First-principles data

Y4RuNi3 (P4/mmm, No. 123), neutral missing Y atom (next to 4 Ni and 4 Ru), 32-atom cell
functional: r2SCAN
mean outward shift of the defect site's first shell of neighbours: 0.138 Å
largest shift of a host atom: 0.573 Å

PbSnBeSe3 (P2_1/m, No. 11)
functional: PET-OMat-S (machine-learned potential)
volume: 28.2 Å³ per atom

SrCaMo2O8 (I-4m2)
functional: r2SCAN
lattice constant a: 7.530 Å
lattice constant c: 6.708 Å

SrMgLaIn (F-43m, No. 216), neutral missing La atom, 32-atom cell
functional: PBEsol
mean outward shift of the defect site's first shell of neighbours: -0.170 Å
largest shift of a host atom: 1.156 Å

CaZnAsH (Cmc2_1, No. 36)
functional: HSE06
theoretical band gap: 1.68 eV

K2YScTe4 (P2/m, No. 10), neutral missing Y atom, 32-atom cell
functional: r2SCAN0
remark: doubtful
net spin moment of the cell: 1 μB

(11-20) BaCa6 surface (R-3, No. 148), 8.2 Å film
functional: optB86b-vdW
remark: doubtful: it includes the strain energy of another functional's geometry
surface energy: 0.61 J/m²

(100) BaMg2AuAg surface (I4mm, No. 107), 6.7 Å film
functional: mBEEF
remark: doubtful: it includes the strain energy of another functional's geometry
surface energy: 0.68 J/m²

InGa2P3 (Pmn2_1, No. 31), neutral Ga-on-P antisite defect (next to 1 Ga and 3 In), 24-atom cell
functional: GAM
theoretical gap between filled and empty levels: 0.000 eV

(010) SrInClBr2 surface (P2_1/m, No. 11), 14.1 Å film
functional: PBEsol
ionization potential: 5.48 eV

SnZrCl6 (R-3, No. 148), neutral missing Zr atom, 32-atom cell
functional: r2SCAN
remark: doubtful
net spin moment of the cell: 1.999 μB

(11-20) CdIn4Sb4S surface (R3m, No. 160), 6.8 Å film
functional: LDA
remark: doubtful: it includes the strain energy of another functional's geometry
surface energy: 0.49 J/m²